| Formula | Space group | Functional | Average distance d_avg from Li to the 12 nearest atoms [angstrom] |
|---|---|---|---|
| NaLi2Ba3SbBi2 | Amm2 | PBEsol | 3.561 |